formula, case, functional, remark, result
4H-SiC(11-20) with 14.9 HF nm⁻² adsorbed on the initially clean surface, "reaction HF(g) → HF(surface, split or whole), 1.07 nm² supercell", RPBE//r²SCAN+rVV10, "r2SCAN+rVV10 missed its lab check on metals; a rebuilt layer, which a real surface needn't reach", "integral reaction energy at this coverage, averaged from zero coverage -2.29 eV; average reaction energy from 11.2 per nm² to this coverage -1.38 eV"
clean GaN(10-10) surface after uptake of 2.0 Cl atoms/nm², "reaction Cl(g) → Cl(surface), 0.99 nm² supercell", rev-vdW-DF2//r²SCAN+rVV10, not checked against measurements, "integral reaction energy at this coverage, averaged from zero coverage -2.78 eV"